DFT results

- TaMoS4 (space group Pmmn), free-standing 2D crystal, 1 layer: PET-OMat-S (machine-learned potential) (remark: doubtful: it includes the strain energy of another functional's geometry) heat of formation -1.0 eV per atom
- SnGeS2Se2 (space group Pm), free-standing 2D crystal, 1 layer: rev-vdW-DF2 (remark: doubtful: it includes the strain energy of another functional's geometry) heat of formation -0.2 eV per atom
- TiVSi4 (space group Amm2): BLYP (remark: doubtful: it includes the strain energy of another functional's geometry) heat of formation -0.1 eV per atom
- HfNbMo2Co4Si4 (space group Pm): DFT-LDA heat of formation -0.8 eV per atom